| crystal | system | functional | remark | layer-projected DOS at the Fermi energy, cation layer 1 [per eV per cation] | layer-projected DOS at the Fermi energy, cation layer 2 [per eV per cation] | layer-projected DOS at the Fermi energy, cation layer 3 [per eV per cation] | layer-projected DOS at the Fermi energy, cation layer 4 [per eV per cation] | layer-projected DOS at the Fermi energy, cation layer 5 [per eV per cation] | layer-projected DOS at the Fermi energy, cation layer 6 [per eV per cation] |
|---|---|---|---|---|---|---|---|---|---|
| short-circuited metal-insulator-metal stack (metal: Pt(111), insulator: wurtzite Al₀.₆₇Sc₀.₃₃N(0001)) | 8 cation planes thick, ordered alloy with zigzag chains of the rarer cation, fcc Pt strained to fit the film, abrupt single-domain model, polarized from bottom to top, with one N moved from the film's outermost layer into the electrode at the top interface, one per 55 Å², neutral cell, planes counted from the interface that the polarization points away from | r²SCAN+rVV10 | not checked against measurements | 0.019 | 0.0037 | 0.00040 | 0.00010 | 0.00021 | 0.00079 |
| zero-bias MIM junction of FE HfO₂(001) (Pca2_1) with Rh(110) on both sides | 8 cation planes thick, fcc Rh strained to fit the film, abrupt single-domain model, polarization counted from cubic fluorite, polarized from bottom to top, with one O moved from the film's outermost layer into the electrode at the bottom interface, one per 79 Å², neutral cell, planes counted from the interface that the polarization points away from | r²SCAN+rVV10 | not checked against measurements | 0.065 | 0.0049 | 0.00028 | 2e-05 | 3.6e-05 | 0.00043 |
| short-circuited MoN/wz-ZnO/MoN heterostructure (Mo-terminated electrodes, all layers (0001)-oriented) | 8 cation planes thick, NiAs-type MoN strained to fit the film, single domain, planes counted from the interface that the polarization points away from | r²SCAN+rVV10 | not checked against measurements; an interface reacted | 0.048 | 0.0051 | 0.0015 | 0.0036 | 0.0074 | 0.011 |
| zero-bias MIM junction of FE HfO₂(001) (Pca2_1) with W(110) on both sides | 8 cation planes thick, bcc W strained to fit the film, abrupt single-domain model, polarization counted from cubic fluorite, with 1 O removed for each outermost cation at its top interface, polarized toward the top interface, planes counted from the interface that the polarization points away from | r²SCAN+rVV10 | not checked against measurements | 0.12 | 0.0075 | 0.00043 | 5.3e-05 | 0.00030 | 0.0045 |
| a shorted capacitor of wurtzite Al0.67Sc0.33N (0001) on Pt(111) and under Nb-ended NbN(111) | 8 cation planes thick, ordered alloy with zigzag chains of the rarer cation, fcc Pt and rock-salt NbN strained to fit the film, abrupt single-domain model, polarized toward the top interface, planes counted from the interface that the polarization points away from | r²SCAN+rVV10 | not checked against measurements; the top electrode is strained by up to 5.0% | 0.021 | 0.0049 | 0.00046 | 0.00015 | 0.00016 | 0.0013 |
| shorted Hf₀.₅Zr₀.₅O₂-based FeCAP (Pca21 phase, (111) orientation) with Pt(111) electrodes | 6 cation planes thick, ordered alloy, fcc Pt strained to fit the film, abrupt single-domain model, polarization counted from cubic fluorite, with W in place of all the outermost cations and 1 O added for each outermost cation at its top interface, polarized toward the top interface, planes counted from the interface that the polarization points away from | r²SCAN+rVV10 | not checked against measurements; an electrode reconstructed; the film became distorted at an interface | 0.029 | 0.0018 | 9.9e-05 | 0.00017 | 0.0025 | 0.084 |
| hexagonal wurtzite Al₀.₈₆B₀.₁₄N(0001) slab between the Ta-terminated (111) surfaces of two TaN electrodes shorted together | 8 cation planes, zigzag-chain alloy, strained NaCl-structure TaN electrodes, single domain, cation planes numbered from the interface behind the polarization | r²SCAN+rVV10 | not checked against measurements; an interface reacted | 0.0079 | 0.00070 | 7.6e-05 | 1.3e-05 | 4.6e-05 | 0.00030 |
| polar orthorhombic HfO₂(001) thin film (space group Pca2_1) with cobalt-terminated CoSi₂(001) top and bottom electrodes shorted together | 8 cation planes thick, fluorite-type CoSi2 strained to fit the film, abrupt single-domain model, polarization counted from cubic fluorite, polarized from bottom to top, with one O moved from the film's outermost layer into the electrode at the bottom interface, one per 52 Å², neutral cell, planes counted from the interface that the polarization points away from | r²SCAN+rVV10 | not checked against measurements; the electrode is strained by up to 5.6% | 0.072 | 0.0049 | 0.00051 | 3.4e-05 | 5e-05 | 0.00076 |
| zero-bias MIM junction of FE Hf₀.₅Zr₀.₅O₂(001) (Pca2_1) with Mo(110) on both sides | 8-cation-plane ordered-alloy film, bcc Mo electrodes strained to the film's in-plane lattice, abrupt monodomain model, P referenced to cubic fluorite, P pointing up (bottom to top), one H interstitial between cation planes 4 and 5 counted from the bottom, 1 per 79 Å², charge-neutral supercell, layers numbered from the interface P points away from | r²SCAN+rVV10 | not checked against measurements | 0.10 | 0.0070 | 0.00042 | 3.7e-05 | 5.7e-05 | 0.00082 |
| a shorted capacitor of polar (Pca21) Hf0.5Zr0.5O2 (001) between Ta-ended TaN(111) electrodes | 8 cation planes thick, ordered alloy, rock-salt TaN strained to fit the film, abrupt single-domain model, polarization counted from cubic fluorite, with 1/2 N added for each outermost cation at its top interface, polarized toward the top interface, planes counted from the interface that the polarization points away from | r²SCAN+rVV10 | not checked against measurements; an electrode reconstructed; the film became distorted at an interface | 0.28 | 0.015 | 0.0016 | 0.00020 | 0.00066 | 0.017 |
| a shorted capacitor of wurtzite Al0.67Sc0.33N (0001) on Ti-ended TiN(111) and under W(110) | 8 cation planes thick, ordered alloy with zigzag chains of the rarer cation, rock-salt TiN and bcc W strained to fit the film, abrupt single-domain model, polarized toward the top interface, planes counted from the interface that the polarization points away from | r²SCAN+rVV10 | not checked against measurements; the bottom electrode is strained by up to 5.6% | 0.059 | 0.0068 | 0.00076 | 0.00011 | 0.00028 | 0.0013 |
| shorted BaTiO₃-based FeCAP (P4mm phase, (001) orientation) with Pt(001) electrodes | N = 17 cation planes, TiO₂-terminated, fcc Pt with the film's in-plane lattice constant, sharp-interface single-domain model, Hf on all terminal cation sites of the top interface, upward polarization, plane numbering starting at the bottom interface | r²SCAN+rVV10 | not checked against measurements | 0.12 | 0.0083 | 0.0080 | 0.00018 | 0.00034 | 5e-06 |